| compound | symmetry | system | method | remark | result |
|---|---|---|---|---|---|
| Ti₂Sr₂AsSbOF₂(100) slab | I4mm, No. 107 | slab thickness = 8.1 Å | HSE | - | theoretical band gap 0.3 eV |
| LaZnSi | P-6m2 | (11-20) surface, 16.7 Å film | HSE | - | work function 3.4 eV |
| PdIrGe | P4/nmm, No. 129 | Ru_{Ir} center, substitution level 1/8 | GGA-PBEsol | - | substitution energy 0.4 eV |
| Rh₂LaCa | P4/mmm, No. 123 | neutral La_{Ca} center, 32-atom simulation cell | r²SCAN | - | mean outward shift of the defect site's first shell of neighbours 0.011 Å; largest shift of a host atom 0.083 Å |
| Pb₃Mg₃S₄Se₂ | C2, No. 5 | neutral Se_{S} center (3-fold site), 36-atom cell, chemical potentials of the pure elements | HSE | doubtful: it includes the strain energy of another functional's geometry | formation energy 0.1 eV |
| MoTi₂Sb(110) slab | P4/mmm, No. 123 | slab thickness = 12.0 Å | HISS | doubtful: it includes the strain energy of another functional's geometry | surface energy 1.6 J/m² |
| Zn₃Pt₃PdMn | Pmmm, No. 47 | - | r²SCAN | - | theoretical band gap 0.0 eV |
| BiFr₉Sb₂ | Immm, No. 71 | - | GGA-PBEsol | - | formation energy -0.3 eV per atom |
| AuPd₄Sc₅ | P4/mmm, No. 123 | - | vdW-DF2 | doubtful: it includes the strain energy of another functional's geometry | formation energy -0.9 eV per atom |
| CoAgF₄ | P2/m, No. 10 | Ni_{Co} center, substitution level 1/4 | vdW-DF-cx | doubtful: it includes the strain energy of another functional's geometry | substitution energy 0.4 eV |
| ordered WS₁.₅Se₀.₅ | Pc, No. 7 | sheet, 2-layer-thick film | HSE03 | doubtful | ionization energy 5.1 eV |
| K2TlCl3 | Immm | (001) surface, 20.0 Å film | HISS | - | theoretical band gap 5.0 eV |